Computed values

| Crystal | System | Method | Remark | NQCC C_Q for Ga-71 [MHz] | Asymmetry ηQ of the quadrupole coupling tensor |
|---|---|---|---|---|---|
| amorphous InGaZnO4 of low density (5.24 g/cm³) | Ga atom (bonded to 4 O at 1.82 to 1.85 Å), defect-free, quenched sample 1 | r²SCAN | such values missed their lab check; a learned potential made the glass | 12.2 | 0.57 |